Calculations on a rhombohedral As$_{2}$Te$_{2}$S(0001) slab (#166) (top layer Te, then As, from the bulk band edges) with r2SCAN+rVV10 yield an electron affinity of 4.11 eV.
With r2SCAN+U, we obtain for a triclinic RbMnCl$_{3}$·2H$_{2}$O(021) slab (#2) (top layer ClH, then RbMnClH$_{2}$O$_{2}$, from the bulk band edges) an electron affinity of 1.72 eV.
Calculations on a rhombohedral KIrF$_{6}$(01$\bar{1}$2) slab (#148) (top layer F, then F, from the bulk band edges) with hybrid DFT (HSE06) yield an electron affinity of 6.62 eV.
With hybrid DFT (HSE06), we obtain for a triclinic ordered GeSe$_{0.75}$S$_{0.25}$(001) slab (#2) (top layer 2 Ge, then SeS, from the bulk band edges) an electron affinity of 3.55 eV.
With DFT (r2SCAN), we obtain for a NaCN phase III(101) slab (top layer CN, then Na, from the bulk band edges) an electron affinity of 1.39 eV.
With DFT (r2SCAN), we obtain for a monoclinic Ca$_{2}$Ru$_{3}$O$_{8}$(100) slab (#12) (top layer Ca, then 2 O, from the bulk band edges) an electron affinity of 2.51 eV.
With hybrid DFT (HSE06), we obtain for a cubic PdF$_{2}$(100) slab (#205) (top layer F, then Pd, from the bulk band edges) an electron affinity of 4.51 eV.
Calculations on a rhombohedral Ca$_{4}$PdO$_{6}$(10$\bar{1}$1) slab (#167) (top layer Ca, then O, from the bulk band edges) with DFT (r2SCAN) yield an electron affinity of 2.49 eV.
Calculations on a tetragonal HfTi$_{2}$Pt$_{4}$Sb$_{4}$(110) slab (#121) (top layer HfPt$_{2}$Sb$_{2}$, then Pt, from the bulk band edges) with hybrid DFT (HSE06) yield an electron affinity of 3.50 eV.
Calculations on a tetragonal HfTi$_{2}$Pd$_{4}$Sb$_{4}$(001) slab (#121) (top layer half a plane of Pd, then HfSb$_{2}$, from the bulk band edges) with DFT (r2SCAN) yield an electron affinity of 3.84 eV.
With r2SCAN+rVV10, we obtain for a tetragonal Ag$_{3}$CuIn$_{4}$Te$_{8}$(001) slab (#81) (top layer half a plane of AgIn, then 2 Te, AgIn, 2 Te and CuIn, from the bulk band edges) an electron affinity of 4.41 eV.
With hybrid DFT (HSE06), we obtain for the (001) surface of MgHg2Cd2Te5 (I-4m2) (ending in half a plane of Hg over Te and Cd, from the bulk band edges) an electron affinity of 4.32 eV.